Calculated properties

crystal	space group	system	theory	remark	result
hexagonal tantalum aluminum carbide (Ta₂AlC)	P6₃/mmc	iridium diffusing by the vacancy mechanism, on Al's site, paired with a vacancy of Al	DFT (r2SCAN)	this method missed its lab check	extrinsic diffusion activation energy (fixed vacancy concentration) 0.98 eV
gaseous ZnCl(NSi2H6)	-	name: chloro(disilylamido)zinc	binary-encounter-Bethe (BEB) theory on G0W0 levels//ωB97X-D3(BJ)	this method missed its lab check	peak total electron-impact ionisation cross-section 16.0 Å²